DFT results

HSE12 run on Cu₂PbO₃ in Cmmm, No. 65, in the BaCu₂O₃ lattice finished: theoretical band gap = 0.00 eV